DFT results

| Compound | Symmetry | System | Method | Remark | Result |
|---|---|---|---|---|---|
| Au1 La8 Zn2 | C2/m, monoclinic | (110) surface plane, 10.0 Å film | PBEsol | - | work function Φ 2.83 eV |
| Ni1 Si4 Ti1 | C2/m, monoclinic | neutral antisite Ni on the Ti sublattice, 36-atom cell, from the pure elements | HSE06 | doubtful: it includes the strain energy of another functional's geometry | E_form 1.99 eV |
| Br4 Ca1 Rb2 | C2/m, monoclinic | (010) surface plane, 10.8 Å film | LDA | - | CBM depth below vacuum 2.73 eV |
| Al3 Cu2 Ni1 Y3 | P6̄2m, hexagonal | (101̄0) surface plane, 6.0 Å film | HSE06 | doubtful | average DOS within approximately ±0.2 eV of the Fermi level 0.744 states/eV per atom |